Computed values

- Ba4Hf2ZrTiS12 [I4mm]: LDA (remark: doubtful: the cell and its end members may not have kept one structure) energy relative to the composition-weighted average of Ba2HfTiS6 and Ba2HfZrS6 in their P4mm forms 4.257 meV/atom